Simulation summary

gas-phase reaction SiMe3(NEt2) + H2O → SiMe2(NEt2)(OH) + CH4 by r2SCAN-D4//PBE0-D3(BJ) -> 298 K reaction enthalpy -116.1 kJ mol⁻¹